HSE06 hybrid DFT run on Zr2HfS6, neutral vacant S site (next to 1 Hf and 2 Zr) in a sheet, 27-atom cell finished: electron affinity χ = 4.8 eV
PBE+D3(BJ) run on In2SeS [R3m], sheet, 3 layers (remark: doubtful) finished: electron affinity χ = 4.9 eV
DFT (PBEsol) run on HfO2(100) surface [P4_2/nmc, no. 137], 7.2 Å film finished: electron affinity χ = 2.1 eV [measured: HfO2 (phase not stated): electron affinity = 2.7 eV]
RPBE run on PtS(101) surface [P4_2/mmc, no. 131], 15.3 Å film finished: electron affinity χ = 4.9 eV
HSE06@PBE run on ordered Si0.5Ge0.5O2(110) surface [I4_1md, no. 109], 8.6 Å film finished: electron affinity χ = 4.9 eV
revTPSS run on NaSi2N3 [Cmc21], (110) surface, 9.5 Å film finished: electron affinity χ = 1.2 eV
DFT (PBEsol) run on SnZrS4, sheet finished: electron affinity χ = 6.3 eV
DFT (PBE) run on ordered Ga0.2Al0.8Sb(100) surface [Imm2, no. 44], 4.4 Å film finished: electron affinity χ = 3.5 eV
r2SCAN meta-GGA run on CdSb [Pbca], (001) surface, 8.5 Å film finished: electron affinity χ = 3.7 eV
DFT (PBEsol) run on CsRbCl2 [P-3m1], (10-10) surface, 4.0 Å film finished: electron affinity χ = 1.5 eV
DFT (PBE) run on ZrS2, freestanding sheet, under +1% of biaxial strain in its plane finished: electron affinity χ = 5.2 eV
HSE06@PBE run on Al2BAs3(11-20) surface [P3m1, no. 156], 7.6 Å film finished: electron affinity χ = 4.1 eV
SCAN run on BeNaAs(11-20) surface [P6_3/mmc, no. 194], 9.6 Å film finished: electron affinity χ = 2.8 eV
optB88-vdW run on ordered W0.5Mo0.5Se2 [Pmmn, no. 59], freestanding sheet, 2 layers finished: electron affinity χ = 3.9 eV
r2SCAN meta-GGA run on ordered Cd0.5Zn0.5Se(11-20) surface [P3m1, no. 156], 12.4 Å film finished: electron affinity χ = 4.1 eV
r2SCAN meta-GGA run on ordered GaTe0.5Se0.5, freestanding sheet (remark: doubtful) finished: electron affinity χ = 3.9 eV
DFT (PBEsol) run on CdZnSeTe [P3m1], (11-20) surface, 4.3 Å film finished: electron affinity χ = 3.3 eV
PBE+D3(BJ) run on orthorhombic MgSiN2(010) surface [Pna2_1, no. 33], 9.7 Å film finished: electron affinity χ = 2.7 eV
PBE0@PBE run on InGa2Al2As5 [Cm], (010) surface, 6.2 Å film finished: electron affinity χ = 4.2 eV
DFT-LDA run on Ta3N5 [Cmcm], (001) surface, 20.7 Å film finished: electron affinity χ = 4.0 eV
DFT (PBE) run on WSTe, neutral antisite S on the Te sublattice in a sheet, 36-atom cell (remark: doubtful) finished: electron affinity χ = 3.2 eV
r2SCAN meta-GGA run on ordered GaP0.5Sb0.5(11-20) surface [P3m1, no. 156], 8.1 Å film finished: electron affinity χ = 3.9 eV
DFT (PBEsol) run on PtHfS2Se2 [Pm, no. 6], freestanding sheet, 1 layer (remark: doubtful) finished: electron affinity χ = 5.2 eV
DFT (PBEsol) run on AlInPAs(11-20) surface [R3m, no. 160], 4.1 Å film finished: electron affinity χ = 3.7 eV